r²SCAN+rVV10 on rescaled rev-vdW-DF2 geometries predicts that substitutional Ti on one Si site 5.3 Å below the Si-terminated ZrSi2(021) surface (unit-cell axes c < a < b, Ti not retained on the lattice site) (remark: the same calculation in rev-vdW-DF2 missed its lab check on pure metals) has an E_f(Ti_Si) with respect to solid Ti and Si of 1.95 eV.